{"compound": "GaAs", "space_group": "F-43m", "system": "ordered alloy with Al on 1 of 8 Ga sites, neutral Ga7AlAs8 cell of symmetry F-43m, in shear on (111) along [11-2], other stresses relaxed", "method": "r²SCAN", "d(Ga–As) of the most stretched bond at shear strain γ = 38.5% [Å]": 2.559, "d(Ga–As) of the most stretched bond at shear strain γ = 42% [Å]": 2.576, "d(Ga–As) of the most stretched bond at shear strain γ = 45.5% [Å]": 2.593}